Computed values

r²SCAN+rVV10 on rev-vdW-DF2 geometries run on pristine Ag(111), ordered monolayer of the alkyne C6H10 (R-C≡CH → RCC* + ½ H2, R = butyl), molecules packed at 5.56 per nm², 2 to a cell (remark: this kind of calculation missed its lab check; such changes were mostly too negative) finished: work function change upon coating = -1.75 eV
r²SCAN+rVV10 on rev-vdW-DF2 geometries run on pristine Pt(111), ordered monolayer of the thiol C10H5F17S (R-SH → RS* + ½ H2, R = 1H,1H,2H,2H-perfluorodecyl), molecules packed at 3 per nm², 1 to a cell (remark: this kind of calculation missed its lab check; such changes were mostly too negative) finished: work function change upon coating = -0.28 eV
optB88-vdW on rev-vdW-DF2 geometries run on bare Au(111), ordered monolayer of the phosphonic acid C2H7O3P (R-PO(OH)2 → RPO3H* + ½ H2, R = ethyl), 3.92 molecules per nm², 2 per cell (remark: this kind of calculation missed its lab check; such changes were mostly too negative; noisy by about 0.05 eV; without the herringbone reconstruction) finished: work function change upon coating = -0.68 eV
BEEF-vdW on rev-vdW-DF2 geometries run on clean wz-ZnO(10-10) surface, ordered monolayer of the sulfonic acid C18H38O3S (R-SO3H → RSO3* + H*, R = octadecyl, H* on a surface anion), molecules packed at 2.39 per nm², 2 to a cell (remark: this kind of calculation missed its lab check; such changes were mostly too negative) finished: ΔWF upon coating (vacuum-level offset, band bending not included) = -0.17 eV